Calculations on tetragonal KLaTi2O6 (space group P4/mmm) ((001) in-plane biaxial strain of -1%) with LDA (remark: doubtful) yield a hole mass (harmonic mean over directions) of 1.168 m_e. With MACE-MPA-0 (machine-learned potential), we obtain for B2 HfRu (space group Pm-3m) (-2% biaxial strain in the (110) plane) (remark: without LO-TO splitting) a top optical phonon of 168 cm-1. Calculations on tetragonal PbSi4Ge5 (space group I-4m2) with r2SCAN (remark: without LO-TO splitting) yield a top optical phonon of 398 cm-1. Measurements on AuAl2 (Fm-3m) at ambient pressure find a band gap of 0 eV (a metal, no gap). Calculations on fluorite-type AuAl2 (at a pressure of 20 GPa) with PBE yield a calculated band gap of 0.00 eV. With PBEsol, we obtain for rhombohedral AgAu3O2 (space group R-3m) ((0001) in-plane biaxial strain of +1.5%) a volume of 17.4 Å³/atom. Calculations on tetragonal FeNi3 (space group P4/mmm) with PET-OMat-S (machine-learned potential) yield an energy of formation of -0.04 eV/atom. Calculations on trigonal LaYO3 (space group P3m1) with LDA yield a calculated band gap of 3.92 eV. Calculations on orthorhombic Pd3Nb2S8 (space group Pbam) with PET-OMat-S+D3(BJ) (machine-learned potential) yield a shear modulus (Hill average) of 23.98 GPa, a Young's modulus (Hill average) of 59.31 GPa, a Poisson's ratio (Hill average) of 0.237, a longitudinal speed of sound in a polycrystal of 3.704 km/s, a transverse speed of sound in a polycrystal of 2.175 km/s and an elastic Debye temperature of 268.1 K. Calculations on rhombohedral K4Ni7Si2 (space group R-3m) with PBE yield an energy of formation of 0.25 eV/atom. Calculations on orthorhombic B5N3As2 (space group Imm2) with GFN1-xTB (tight binding) yield an elastic Debye temperature of 1024 K. With HSE06@PBE, we obtain for LiAgGa2S4 (space group I-42m) a calculated band gap of 2.60 eV. Calculations on orthorhombic BaSrRu2O6 (space group Imm2) (+2% equibiaxial strain in (001), other strain components zero) with HSE06 yield a largest spin moment on one atom of 1.138 μB.